1. 10-µm-thick wurtzite BP drift layer doped at 2×10¹⁵ cm⁻³: VASP (PBE) breakdown voltage (BV) 621 V, maximum electric field at breakdown 0.822 MV/cm, field for an electron ionization rate of 10⁴ cm⁻¹ 1.13 MV/cm, drift velocity of electrons at the breakdown electric field 1.05 10⁷ cm/s
2. 3C-BN (20 µm thick, doping 2e15 cm⁻³): VASP (PBE) breakdown voltage (BV) 6300 V, field for an electron ionization rate of 10⁴ cm⁻¹ 7.30 MV/cm, impact ionization (II) threshold for holes 6.45 eV